When AlMnFe2 (L2_1, Fm-3m) is measured, the saturation moment per atom is 0.395 μB. Calculations on AlMnFe2 in P4/mmm with r2SCAN meta-GGA yield a magnetization M of 2.0 μ_B/atom.